- gaseous CrO2F2, name: difluorodioxochromium: binary-encounter-Bethe (BEB) theory on G0W0 levels//ωB97X-D3(BJ) (remark: not checked against measurements) maximum total ionisation cross section by electron impact 8.21 Å², electron energy at the peak of the ionisation cross section 114 eV
- gaseous Y(NHMe)3, name: tris(methylamido)yttrium: binary-encounter-Bethe (BEB) theory on Hartree-Fock orbitals with an ωB97M-V threshold (remark: not checked against measurements) maximum total ionisation cross section by electron impact 20.6 Å², electron energy at the peak of the ionisation cross section 74 eV
- gaseous FeCl, name: iron monochloride: binary-encounter-Bethe (BEB) theory on G0W0 levels//ωB97X-D3(BJ) (remark: not checked against measurements; a ground state's spin is unsure) maximum total ionisation cross section by electron impact 7.49 Å², electron energy at the peak of the ionisation cross section 70 eV
- gaseous TeS, name: tellurium monosulfide: binary-encounter-Bethe (BEB) theory on Hartree-Fock orbitals with an ωB97M-V threshold (remark: this method missed its lab check) maximum total ionisation cross section by electron impact 9.17 Å²
- gaseous BS, name: boron monosulfide: binary-encounter-Bethe (BEB) theory on G0W0 levels//ωB97X-D3(BJ) (remark: this method missed its lab check) maximum total ionisation cross section by electron impact 5.67 Å²
- gaseous B(NMe3), name: (trimethylamine)boron: binary-encounter-Bethe (BEB) theory on Hartree-Fock orbitals with an ωB97M-V threshold (remark: this method missed its lab check) maximum total ionisation cross section by electron impact 13.4 Å²
- gaseous SiH2FCl, name: chlorofluorosilane: binary-encounter-Bethe (BEB) theory on G0W0 levels//ωB97X-D3(BJ) (remark: this method missed its lab check) maximum total ionisation cross section by electron impact 7.68 Å²
- gaseous PtI3, name: platinum triiodide: binary-encounter-Bethe (BEB) theory on G0W0 levels//ωB97X-D3(BJ) (remark: not checked against measurements) maximum total ionisation cross section by electron impact 23.2 Å², electron energy at the peak of the ionisation cross section 58 eV
- gaseous Mg(OAc)2, name: bis(acetato)magnesium: binary-encounter-Bethe (BEB) theory on G0W0 levels//ωB97X-D3(BJ) (remark: this method missed its lab check) maximum total ionisation cross section by electron impact 17.4 Å²
- gaseous Cd(OH), name: hydroxocadmium: binary-encounter-Bethe (BEB) theory on G0W0 levels//ωB97X-D3(BJ) (remark: this method missed its lab check) maximum total ionisation cross section by electron impact 7.18 Å²
- gaseous TeMe(vinyl), name: methyl(vinyl)tellurium: binary-encounter-Bethe (BEB) theory on Hartree-Fock orbitals with an ωB97M-V threshold (remark: this method missed its lab check) maximum total ionisation cross section by electron impact 13.1 Å²
- gaseous YCl3(OMe2), name: trichloro(dimethyl ether)yttrium: binary-encounter-Bethe (BEB) theory on G0W0 levels//ωB97X-D3(BJ) (remark: not checked against measurements) maximum total ionisation cross section by electron impact 22.2 Å², electron energy at the peak of the ionisation cross section 72 eV
- gaseous In(NH2)2, name: diamidoindium: binary-encounter-Bethe (BEB) theory on G0W0 levels//ωB97X-D3(BJ) (remark: this method missed its lab check) maximum total ionisation cross section by electron impact 10.6 Å²
- gaseous Sb(SH)2, name: bis(sulfanyl)antimony: binary-encounter-Bethe (BEB) theory on G0W0 levels//ωB97X-D3(BJ) (remark: this method missed its lab check) maximum total ionisation cross section by electron impact 14.0 Å²
- gaseous SnCl2(NCMe), name: (acetonitrile)dichlorotin: binary-encounter-Bethe (BEB) theory on G0W0 levels//ωB97X-D3(BJ) (remark: this method missed its lab check) maximum total ionisation cross section by electron impact 17.8 Å²
- gaseous InCl2(OMe), name: dichloro(methoxo)indium: binary-encounter-Bethe (BEB) theory on Hartree-Fock orbitals with an ωB97M-V threshold (remark: this method missed its lab check) maximum total ionisation cross section by electron impact 14.0 Å²